Computed values

Task: estimate the r2SCAN result for an O atom (bonded to 2 Ga and 1 Zn; 2.35 Å from the defect) at an O vacancy holding one H (charge -1; as H on metal; the missing O was bonded to 1 In and 2 Ga; nearest metals Ga at 1.6 Å, In at 2.1 Å, Ga at 2.5 Å, Zn at 3.4 Å and In at 3.5 Å) in InGaZnO4 in a low-density amorphous state at 5.53 g/cm³ (remark: not checked against measurements; a learned potential made the glass; metals trap two of the electrons, and in HSE06 such forms are almost never as stable as charge +1; includes a lasting rearrangement of the glass; without the cell's charged background, about 0.2 eV higher per unit of positive charge; with the core hole its sign may differ).
Answer: initial-state O 1s binding-energy shift (relative to its element's mean in the defect-free film) -0.19 eV and initial-state O 1s binding-energy shift (relative to the same atom without the defect) -0.33 eV

Q: What does r2SCAN give for an O atom (bonded to 2 In and 1 Zn; 3.17 Å from the defect) at an O vacancy holding two H (charge +2; as one H on metal and a hydroxyl; the missing O was bonded to 3 In; nearest metals In at 1.8 Å, In at 2.3 Å, In at 2.3 Å, In at 3.2 Å and In at 3.6 Å) in amorphous In-Ga-Zn oxide (In:Ga:Zn = 10:1:1) (remark: not checked against measurements; a learned potential made the glass; without the cell's charged background, about 0.2 eV higher per unit of positive charge; with the core hole its sign may differ)?
A: The initial-state O 1s binding-energy shift (relative to its element's mean in the defect-free film) is -0.49 eV and the initial-state O 1s binding-energy shift (relative to the same atom without the defect) is 0.01 eV.

Task: estimate the r2SCAN result for an O atom (bonded to 3 In; 3.12 Å from the defect) at an O vacancy (charge 0; the missing O was bonded to 3 In; nearest metals In at 1.9 Å, In at 2.4 Å, In at 3.1 Å, In at 3.7 Å and In at 3.8 Å) in In2O3 in the amorphous phase (remark: not checked against measurements; a learned potential made the glass; the structure isn't a minimum in HSE06; it may ionize in a larger cell; includes a lasting rearrangement of the glass; with the core hole its sign may differ).
Answer: initial-state O 1s binding-energy shift (relative to its element's mean in the defect-free film) -0.06 eV and initial-state O 1s binding-energy shift (relative to the same atom without the defect) 0.05 eV

Q: What does r2SCAN give for an O atom (bonded to 4 Ga; 2.66 Å from the defect) at an O vacancy holding two H (charge 0; as two H on metals; the missing O was bonded to 3 Ga; nearest metals Ga at 1.7 Å, Ga at 1.9 Å, Ga at 2.1 Å, Ga at 2.9 Å and Ga at 3.2 Å) in amorphous Ga2O3 (remark: not checked against measurements; a learned potential made the glass; with the core hole its sign may differ)?
A: The initial-state O 1s binding-energy shift (relative to its element's mean in the defect-free film) is 0.19 eV and the initial-state O 1s binding-energy shift (relative to the same atom without the defect) is 0.15 eV.